{"formula": "amorphous Al2O3 with 7.2 OH per nm²", "case": "reaction O-H* + SiCl4 → O-SiCl3* + HCl, 1.11 nm² cell", "xc": "HSE06-D3(BJ)//r2SCAN+rVV10", "remark": "r2SCAN+rVV10 missed its lab check on barriers; a lower path may exist; an adduct forms first, over the path's highest saddle; one patch of a glass that a learned potential made; the slab has a lower form", "transition-state energy of an earlier step on adsorption (relative to the separated reactants) [eV]": -0.57}
{"formula": "clean Co(0001) surface", "case": "reaction Ru(tmm)(CO)3 → C7H5O3Ru* + H* (by C-H scission; Ru(tmm)(CO)3 = tricarbonyl(trimethylenemethane)ruthenium) at a full inhibitor layer of butylphosphonic acid (bound by BuPO3H2 → PC4H10O3* + ½ H2; 5.4 per nm²), less one molecule per cell,, in-plane cell area 1.47 nm²", "xc": "r2SCAN+rVV10", "remark": "an unconfirmed saddle; the inhibitors move aside, over an unknown barrier", "reacting C···H separation at the transition state [Å]": 1.76, "reacting H···Co separation at the transition state [Å]": 1.49, "reacting C···Co separation at the transition state [Å]": 2.06}
{"formula": "Si-OH/Ge-H-terminated Si0.5Ge0.5(100), every dimer having OH on its Si and H on its Ge, on alternate sides of the row", "case": "reaction Mo(CO)6 → Mo(CO)5* + CO, 10 Pa gas pressure, 1.22 nm² cell", "xc": "transition-state theory on ωB97M-V//r2SCAN+rVV10", "remark": "r2SCAN+rVV10 missed its lab check on sticking probabilities; one random arrangement of the alloy", "Arrhenius activation energy at 250 °C, relative to the adsorbed state [eV]": 1.34, "log10[k(250 °C)/s⁻¹] for the adsorbed precursor state reacting": -0.2, "common logarithm of the rate coefficient for the reverse process (per second) at 250 °C": 7.5, "log10 of the fraction of impinging molecules that react at 250 °C": -11.7}
{"formula": "methylated amorphous SiO2 (a model of SiOCH), with 2.8 Si-CH3 and 1.4 OH per nm², carrying the product of O-H* + Ru(acac)2(CO)2 → O-Ru(acac)(CO)2* + Hacac", "case": "H2 adsorbed, in-plane cell area 1.45 nm²", "xc": "HSE06-D3(BJ)//r2SCAN+rVV10", "remark": "not checked against measurements; one patch of a glass that a learned potential made; the slab may have a lower form", "energy of molecular adsorption, with negative values meaning bound [eV]": -0.39}
{"formula": "clean Ge(100)-p(2×2) with buckled dimers vs. amorphous SiO2 with 4.1 OH/nm²", "case": "initial uptake of SiCl4 with no inhibitor, P_prec = 10 Pa", "xc": "transition-state theory on rev-vdW-DF2//r2SCAN+rVV10 (no better than guessing on published processes)", "remark": "this method missed its lab check on sticking probabilities; first steps on ideal surfaces, not a film's selectivity; one patch of a glass that a learned potential made; the limits are for a further step that takes 1 s or no time; the reference surface relaxed to a lower form; the slab has a lower form; this approach missed its lab check on selectivity; uptake on bare Ge may be too low", "log10 relative uptake rate (bare Ge vs. SiO2, 600 °C, lower limit)": 0.2, "upper limit of the log10 uptake rate ratio, bare Ge vs. SiO2, at 500 °C": 4.0, "upper limit of the log10 uptake rate ratio, bare Ge vs. SiO2, at 600 °C": 3.6}
{"formula": "bare amorphous HfO2 substrate", "case": "reaction Ru(dmbd)(CO)3 → RuC9H10O3* (in which its C bonds to the surface's O; Ru(dmbd)(CO)3 = tricarbonyl(2,3-dimethylbutadiene)ruthenium), in-plane cell area 1.19 nm²", "xc": "r2SCAN+rVV10", "remark": "one patch of a glass that a learned potential made", "d_TS(C–O) of the bond formed in the reaction [Å]": 2.02, "lower limit on the imaginary-mode wavenumber at the TS [1/cm]": 238, "ΔZPE‡ relative to the separated reactants [eV]": 0.00}
{"formula": "clean W(110) surface", "case": "reaction SiH2(NEt2)2 → SiH2(NEt2)* + NEt2* (SiH2(NEt2)2 = bis(diethylamino)silane) at a full inhibitor layer of butanethiol (bound by BuSH → C4H9S* + ½ H2; 6.1 per nm²), less one molecule per cell,, 10 Pa gas pressure, 1.48 nm² cell", "xc": "transition-state theory on optB88-vdW//r2SCAN+rVV10", "remark": "not checked against measurements; from a constrained structure, not a true saddle; the final products' energy is unknown; the inhibitors move aside, over an unknown barrier; the reference layer relaxed to a lower form; the top may be a constrained point on the way into the layer; with estimated vibrations", "log10 of the net rate per site in s⁻¹ at 150 °C, ignoring competing reactions": -35.7, "log10 of the net rate per site in s⁻¹ at 250 °C, ignoring competing reactions": -29.6, "log10 of the net rate per site in s⁻¹ at 350 °C, ignoring competing reactions": -25.3}
{"formula": "clean Cu(111) surface", "case": "reaction Ru(tmm)(CO)3 → Ru(CO)3* + tmm* (Ru(tmm)(CO)3 = tricarbonyl(trimethylenemethane)ruthenium), in-plane cell area 0.88 nm²", "xc": "RPBE//r2SCAN+rVV10", "remark": "not checked against measurements", "E(adsorbed products) − E(separated reactants) [eV]": 1.12}
{"formula": "amorphous Si3N4 with 4.3 NH2 and 4.3 NH per nm², carrying the product of CoCp(CO)2 → Co(C5H5)(CO)* + CO", "case": "reaction Co(C5H5)(CO)* + H2 → CoH(C5H5)(CO)* + H* (with that H on an atom that held the fragment), 1.16 nm² cell", "xc": "HSE06-D3(BJ)//r2SCAN+rVV10", "remark": "not checked against measurements; its edge-sharing tetrahedra may be unusually reactive; one patch of a glass that a learned potential made; other bonds change too; the path runs on past a lower product; the precursor's own reaction is doubtful; the slab has a lower form", "E(adsorbed products) − E(separated reactants) [eV]": 0.22}
{"formula": "clean TiN(100) surface", "case": "reaction RuO4 → RuO3* + O* at a full inhibitor layer of 2,2,6,6-tetramethyl-3,5-heptanedione (enol) (bound by Hthd → C11H19O2* + ½ H2; 1.7 per nm²), less one molecule per cell,, in-plane cell area 1.78 nm²", "xc": "optB88-vdW//r2SCAN+rVV10", "remark": "not checked against measurements; its electronic state is in doubt; other bonds change too", "E(adsorbed products) − E(separated reactants) [eV]": -8.04}
{"formula": "amorphous Si2N2O (1.7 NH2/nm², 3.4 OH/nm², 3.4 NH/nm²)", "case": "tetrakis(tert-butoxo)hafnium adsorbed, 10 Pa gas pressure, 1.18 nm² cell", "xc": "transition-state theory on optB88-vdW//r2SCAN+rVV10", "remark": "not checked against measurements; a lower, reacted state exists; crowded by its periodic images; one patch of a glass that a learned potential made; the slab has a lower form", "log10 of the equilibrium fractional coverage by the intact molecule at 250 °C, ignoring reactions": -4.0}
{"formula": "clean Ru(10-10) surface", "case": "reaction HfCl4 → HfCl3* + Cl* at a full inhibitor layer of aniline (bound by aniline → C6H6N* + ½ H2; 3.3 per nm²), less one molecule per cell,, in-plane cell area 0.92 nm²", "xc": "rev-vdW-DF2//r2SCAN+rVV10", "remark": "not checked against measurements; its electronic state is in doubt; r2SCAN+rVV10's magnetism here may be an artefact", "E_TS relative to the separated reactants [eV]": -1.02, "energy barrier with respect to the adsorbed state [eV]": 0.41, "change in transition-state energy due to the inhibitor (inhibited − uninhibited, most favorable site on each) [eV]": 2.68, "E(adsorbed products) − E(separated reactants) [eV]": -1.82}